Calculations on (Se6)(Te3Se3) in No. 146 with HSE06 yield a calculated band gap of 1.76 eV. With HSE06, we obtain for TlLaMo2O8 in No. 82 a calculated band gap of 3.05 eV. With HSE06, we obtain for SbB3N3 in P-3 a calculated band gap of 1.43 eV. With HSE06, we obtain for Ag2CdSnSe4 in No. 31 a calculated band gap of 0.79 eV. Calculations on CsLaIn4I8 in No. 1 with DD-RSH-CAM with spin-orbit coupling yield a calculated band gap of 3.03 eV. With r2SCANh, we obtain for La3BeTiS7 in No. 173 a calculated band gap of 1.21 eV. Calculations on MgSi4(CN2)3N4 in P2 with PBE0 yield a calculated band gap of 6.32 eV. Calculations on B2O3 in Aea2 with HSE06 yield a calculated band gap of 10.47 eV. Experimentally, B2O3 (amorphous) has an optical gap of 7.2 eV (UV absorption edge).